rev-vdW-DF2 gives a bilayer of ZrSSe (S-Zr-Se from the bottom) on SnSe2 sliding from AbC AbC to AbC BcA stacking (sites lettered from the bottom, anions in capitals, strained to a common lattice) (remark: not checked against measurements; sensitive to the choice of valence shells) an interlayer binding energy in AbC AbC stacking of 18.10 meV/Å², a sliding activation energy out of AbC AbC stacking of 23.83 meV per unit cell, an areal energy barrier to sliding, leaving the AbC AbC stacking configuration of 1.934 meV/Å², a sliding activation energy out of AbC BcA stacking of 4.48 meV per unit cell and a max. interlayer shear stress τ_max leaving AbC AbC stacking order of 354 MPa. r2SCAN meta-GGA predicts that ZnSe (space group F-43m) doped with 6.9×10²⁰ cm⁻³ Al occupying 3.12% of the Zn sublattice (neutral dopant in a -43m configuration, repeated periodically, cell clamped at the dopant-free r2SCAN lattice) (remark: not checked against measurements) has an average Al nearest-neighbor distance of 2.419 Å, an off-centre displacement of aluminum of 0.00 Å and an average distance from the original host atom to its nearest neighbors before substitution of 2.454 Å. DFT (PBEsol) gives (0001) cleavage with F occupying interstitial sites on the fracture plane in Co (cobalt metal) in P6_3/mmc (F coverage 4.78 atoms nm⁻² or 1 per 4 primitive 1×1 cells, no net cell charge, cleavage through a 1.98 Å interlayer gap) a maximum local magnetic moment at a rigid opening of 0.25 Å of 1.77 μ_B, a maximum local magnetic moment at a rigid opening of 0.45 Å of 1.78 μ_B, a maximum local magnetic moment at a rigid opening of 0.51 Å of 1.78 μ_B, a maximum local magnetic moment at a rigid opening of 0.65 Å of 1.78 μ_B, a maximum local magnetic moment at a rigid opening of 0.9 Å of 1.80 μ_B and a maximum local magnetic moment at a rigid opening of 1.4 Å of 1.81 μ_B. r²SCAN+rVV10 gives a free-standing (211) film of 5 cation layers cut from antipolar orthorhombic (Pbca) Hf0.5Zr0.5O2 (indexed on a 10.0 × 5.2 × 5.1 Å cell, Hf and Zr in alternate planes, with 3 HF taken up on each face per 90 Å² cell) (remark: not checked against measurements; sensitive to the arrangement of H; the k-mesh can miss a band edge) an ionization energy (IE) on the side with the higher vacuum energy of 7.85 eV, a lower of the two faces' vacuum levels minus the valence band edge energy of 7.16 eV, an electron affinity E_ea of the termination with the higher vacuum energy of 3.40 eV, a lower-vacuum-level-side electron affinity of 2.71 eV and a theoretical band gap E_g (counting any surface states) of 4.46 eV. r2SCAN meta-GGA gives orthorhombic antipolar HfO2 (space group No. 61, Pbca) containing strontium on 6.25% and tantalum on 12.5% of its cation sites (0 GPa, Hf26Ta4Sr2O64 quasirandom supercell, single configuration) (remark: not checked against measurements) a ΔE relative to the polar Pca2_1 phase of -11.6 meV per formula unit. r²SCAN+rVV10 gives a Mg atom (bonded to 3 C, and to 3 O of the surface) of intact adsorbed MgCp2 on bare monoclinic ZrO2(-111) (coverage 0.75 per nm²) (remark: partly dissociated, with a bond stretched by over 18%) a shortest Mg-C bond distance of 2.35 Å, a longest Mg-C bond distance of 2.43 Å, a shortest adsorbate–surface Mg–O distance of 1.92 Å, a maximum Mg–O bond distance to the substrate of 2.13 Å and a z coordinate relative to the highest non-hydrogen atom of the slab without adsorbate of 0.8 Å. HSE06 ΔSCF on r²SCAN+rVV10 geometries predicts that an N atom (bonded to 2 C and Hf; one of 3 alike) of intact adsorbed Hf(NMe2)4 on amine-functionalized monoclinic HfO2(001) bearing 3.8 bridging NH2 and 3.8 bridging OH groups per square nanometer (coverage = 0.95/nm2) (remark: not checked against measurements; the surface is metastable, as it has a lower form; at best metastable, as a reacted form is lower) has a N 1s core-electron binding energy shift (ΔCEBE) relative to N coordinated by 2 C and one Hf in the free TDMAH molecule of -1.08 eV. r2SCAN meta-GGA gives an O atom (bonded to 2 Ga and 1 Zn; 2.55 Å from the defect) at an O vacancy (charge 0; the missing O was bonded to 1 Ga and 2 Zn; nearest metals Zn at 1.3 Å, Ga at 1.6 Å, Ga at 2.8 Å, Zn at 2.9 Å and Zn at 3.4 Å) in amorphous In-Ga-Zn oxide (In:Ga:Zn = 1:3:6) (remark: such values missed their lab check; a learned potential made the glass) a ¹⁷O quadrupolar coupling constant C_Q of 4.82 MHz and an electric-field-gradient (EFG) asymmetry η of 0.14. B3LYP-D4/C-PCM predicts that intermediate 2 of the aqueous SiF3-OSi(OH)3 + HF reaction (Si-O bond breaking, cluster model of SiO2) (4 further explicit waters, etchant at 1 mol/L, associative path; at this point: adduct) has a Si–O distance to the leaving group of 1.714 Å. r²SCAN+rVV10 predicts that Pca2₁ Hf0.5Zr0.5O2 with Mg on 3.12% and Ta on 6.25% of the cation sites (mechanically free, single Zr15Hf14Ta2MgO64 SQS, monodomain, long axis as 1, polarization as 3, sign of P taken from the fluorite reference) (remark: not checked against measurements) has a stiffness matrix element C44 of 91 GPa, a stiffness matrix element C55 of 91 GPa and a stiffness matrix element C66 of 129 GPa. RPBE gives a single Ag atom adsorbed at the B step edge (triangular microfacet) of Pd(111) (remark: the slab's magnetism may be an artefact) a step attachment energy at the ascending step edge, relative to the terrace (negative if bound to the step) of -0.407 eV. r²SCAN + T-matrix gives Ag on In's site in ZnInGaO4 in R3m (ordered model, neutral, 2 unpaired electrons) (remark: not checked against measurements; leaves out scattering by the defect's spin or reorientation; the change in the bonds probably reaches beyond the atoms calculated; the real, disordered material conducts heat much less well) a ν_res, lowest resonant scattering frequency of phonons, sharp or broad, from phase shifts of 3.4 THz. HSE06 on r²SCAN geometries gives an O atom (bonded to 1 In, 1 Ga and 2 Zn; to 1 Ga and 2 Zn without the defect; 3.52 Å from the defect) at interstitial H (charge -1; as H on metal; nearest metals In at 1.9 Å, In at 2.1 Å, Zn at 2.7 Å, Zn at 2.9 Å and In at 3.1 Å) in non-crystalline In–Ga–Zn oxide with [In]:[Ga]:[Zn] = 5:1:6 (remark: such values missed their lab check; a learned potential made the glass; usually not the lowest form at this charge; the sign means little, as η is near 1) a ¹⁷O quadrupolar coupling constant C_Q of -1.61 MHz. HSE06-D3(BJ)//r²SCAN+rVV10 predicts that the etch step (*Si)(*SiH)2Si• + CF4(g) → (*Si)(*SiH)2SiF + CF3(g) (the dangling bond taking F from CF4) on Si(110), with one H on each top Si atom (1.25 nm² cell) (remark: its k-points omit Γ, so the gap may be too wide) has an E_LUMO − E_vac of the slab (after the step, any gaseous product desorbed) of -3.18 eV. LAK on r²SCAN geometries gives a Zn atom (bonded to 5 O; 3.22 Å from the defect) at interstitial H (charge -1; as a hydroxyl; nearest metals Ga at 2.2 Å, Zn at 2.3 Å, In at 2.4 Å, In at 3.0 Å and In at 3.0 Å) in non-crystalline In–Ga–Zn oxide with [In]:[Ga]:[Zn] = 2:1:1 (remark: such values missed their lab check; a learned potential made the glass; it may ionize in a larger cell; metals trap two of the electrons, and in HSE06 such forms are almost never as stable as charge +1) a ⁶⁷Zn quadrupolar coupling constant C_Q of 27.2 MHz. HSE06 hybrid DFT gives model 3 of an O vacancy near the interface of SiO2 on polar 4H-SiC faces (4H-SiC(000-1)/a-SiO2, C face, interface 2, 2.3 Å into a-SiO2, site coordinated by 2 Si) (remark: one site in one model; a metastable level; this method missed its lab check) a vertical charge transition level (charge +2 to +1) above the valence-band maximum of 4H-SiC of 1.36 eV, a lattice relaxation energy following the vertical +2 → +1 transition of 1.26 eV and a mass-weighted atomic displacement on charge capture or emission, ΔQ (+2/+1) of 1.8 amu^½ Å. dielectric-dependent range-separated hybrid r²SCAN predicts that As_Ga in free-standing monolayer GaSe (remark: such values missed their lab check) has an acceptor level (-/0) above E_v of 2.75 eV, an acceptor level (-/0) below E_c of 0.99 eV and a position of the 0/-1 defect transition level relative to E_vac of -4.04 eV. HSE06 ΔSCF on HSE06+D3(BJ) geometries predicts that an O atom (bonded to 3 Hf at 2.02 to 2.20 Å; 2.2 Å from the defect's centre; 4.1 Å into the amorphous HfO2 from the interface) at an O vacancy (charge +2; 3.2 Å into the amorphous HfO2 from the interface) in a stack of amorphous HfO2 on monolayer WS2 (remark: atoms' shifts narrowly missed their lab check; one small model of the interface) has an O 1s core-electron binding energy shift (ΔCEBE), zeroed at the interior average of the amorphous HfO2 film without the defect of 0.84 eV. HSE06 on r²SCAN geometries gives an O atom (bonded to 1 In and 3 Ga; 2.70 Å from the defect) at an O vacancy holding one H (charge -1; as H on metal; the missing O was bonded to 3 Ga; nearest metals Ga at 1.9 Å, Ga at 2.2 Å, Ga at 2.5 Å, Ga at 2.5 Å and Ga at 2.9 Å) in In-Ga-O in the amorphous phase (In:Ga at. ratio 1:2) (remark: such values missed their lab check; a learned potential made the glass; metals trap two of the electrons, and in HSE06 such forms are almost never as stable as charge +1; includes a lasting rearrangement of the glass) a ¹⁷O quadrupolar coupling constant C_Q of 3.75 MHz. DFT-LDA gives GaN in the NaCl (B1) structure containing 37.5% zinc and 12.5% molybdenum on the metal sites (0 GPa, Ga24Zn18Mo6N48 quasirandom supercell, single configuration) (remark: not checked against measurements) a cell length a of 4.270 Å. optB86b-vdW on r²SCAN geometries gives a Cd substitutional on Si (Cd_Si) in CoSi2 (cobalt disilicide) in Fm-3m (chemical-potential range limited by precipitation of the pure elements or by vacancies forming spontaneously, without other compounds as competing phases) (remark: not checked against measurements) a Cd impurity formation energy in the Co-rich limit, referenced to bulk Cd of 1.75 eV and a Cd impurity formation energy in the Si-rich limit, referenced to bulk Cd of 2.42 eV. B2GP-PLYP-D3(BJ)//ωB97X-D3(BJ) predicts that the gas-phase dissociation Te(NEt2)(OH) → Te(OH) + NEt2 (remark: not checked against measurements) has a BDE at 0 K of 2.00 eV. DFT (PBEsol) predicts that orthorhombic antipolar Hf0.5Zr0.5O2 (space group No. 61, Pbca) containing zinc on 6.25% and tungsten on 6.25% of its cation sites (0 GPa, Hf14Zr14Zn2W2O64 quasirandom supercell, single configuration) (remark: not checked against measurements) has a smallest pseudocubic lattice constant of 4.989 Å, a second-longest pseudocubic lattice parameter of 5.050 Å and a pseudocubic long-axis length of 5.212 Å. r²SCAN+rVV10 predicts that polar orthorhombic (Pca21) Hf0.75Zr0.25O2 with Sr on 3.12% of the cation sites and compensating vacancies on 1.56% of the O sites (stress-free, one Hf23Zr8SrO63 SQS, homogeneous ferroelectric reversal, oxygen shifting across the cation planes via the Pbcm phase) (remark: this method missed its lab check; real films switch at far lower fields) has an intrinsic switching field from the maximum slope of the energy path, forward of 17.4 MV/cm and a theoretical intrinsic coercivity from the steepest slope of the polarization-reversal path, backward of 17.4 MV/cm. HSE06 on r²SCAN geometries gives InGaZnO4 (R3m) containing 1.4×10²¹ cm⁻³ of La_Zn defects (11.1% of Zn sites) (crystalline, Ga and Zn in distinct layers, ordered neutral dopants, lattice constants fixed at pristine r2SCAN values, SOC neglected) (remark: not checked against measurements) a M_rms·V_cell for dopant scattering of electrons (q = 0.73 Å⁻¹, states 1.51 eV from E_c) of 8 eV Å³. RPBE//r²SCAN+rVV10 gives the ligand transfer F* + AlH(CH3)2 → H* + AlF(CH3)2, which hands H to a top Al atom (originally bonded to 4 F and 2 O) on a-AlOF (1.39 nm^2 surface supercell) (remark: not checked against measurements; one site of one small amorphous model; the starting site has a lower form) a most strongly bound state energy found, relative to the isolated reactants of -1.06 eV. r2SCAN meta-GGA predicts that an Al substitutional on La (Al_La) in C-type lanthanum sesquioxide (at the 24d position, 6 × O at ⟨d⟩ = 2.45 Å) has a Bader charge of the Al atom in charge state +2 of 2.56 e, a Bader charge of the Al atom in charge state 0 of 2.55 e, a Bader charge of the Al atom in charge state -1 of 2.55 e and a Bader charge of the Al atom in charge state -2 of 1.54 e. DD-r²SCAN predicts that a Cd substitutional on Ge (Cd_Ge) in rutile germanium(IV) oxide (lowest-energy configuration for each charge state) (remark: not checked against measurements) has a lowest eigenvalue of the elastic dipole tensor in charge state -2, with the Fermi level at the VBM (positive for lattice expansion) of 18.3 eV, an intermediate principal value of the elastic dipole tensor (positive = expansive) for charge state -2, Fermi level at the VBM of 32.7 eV and a highest principal component of the elastic dipole tensor, P_max (charge state -2, Fermi level at the valence band maximum, positive for expansion of the host) of 32.7 eV. r²SCAN molecular dynamics gives the recoil ejection of SiF from the surface of β-phase Si3N4(0001) with F at 6.0 per nm² and NH at 6.0 per nm² (21.86 eV recoil of SiF as a whole along the outward surface normal, 3 Si-N bonds to the surface, Si 1.28 Å below the highest atom, 1.50 nm² cell, 0 K, single trajectory, departing fragment = kicked atoms plus any ligands still attached, minus any atoms that broke away) an upward displacement of the departing fragment at t = 76.17 fs of 3.52 Å and an upward displacement of the departing fragment at t = 119.61 fs of 4.00 Å. r²SCAN on HSE06 geometries gives a complex of a vanadium substitutional on Si and a Be substitutional on Si in 4H-carborundum (4H polytype, charge -2, spin 1/2, on the hexagonal site of Si and the quasi-cubic site of Si, about Cs symmetry, nucleus: V with 4 C at 1.85 to 2.09 Å, part of the defect and with the most spin) (remark: transition-metal guests' couplings missed their lab check; the orbital term is left out, and may be large) an isotropic ⁵¹V hyperfine coupling constant of -32.7 MHz and a ⁵¹V anisotropic hyperfine coupling constant b (A_∥ = A_iso + 2b) of -81.6 MHz. HSE06 hybrid DFT gives a Ni substitutional on Sn (Ni_Sn) in inverse spinel dizinc stannate in P4_122 (remark: less sure for a partly filled d or f shell; the host's gap may be too narrow; this method missed its lab check) an acceptor level (-/0) above E_v of 1.70 eV, an acceptor level (-/0) below E_c of 1.61 eV, a double acceptor level (2-/-) above E_v of 2.36 eV and a double acceptor level (2-/-) below E_c of 0.95 eV. transition-state theory on r²SCAN+rVV10 gives the etch step HCl(g) → Cl (on 1 Al) + H (on 1 O), with the surface's O-Al and O-Al parted (HCl splitting its H-Cl bond, starting over Al and O) on a-Al2O3 with a surface fluorine concentration of 7.2 at./nm² (supercell cross-section 1.11 nm²) (remark: not checked against measurements; a lower path may exist; a surface atom is also pulled from its site; one patch of a glass that a learned potential made; the surface is metastable, as it has a lower form) a log₁₀[r(1 Torr, 600 °C)/s⁻¹] for reaction from the gas phase (r per free site) of 4.3, a log base 10 of the per-second reaction rate constant of the adsorbed species at 25 °C of 6.9, a log base 10 of the per-second reaction rate constant of the adsorbed species at 250 °C of 9.5 and a log base 10 of the per-second reaction rate constant of the adsorbed species at 600 °C of 10.9.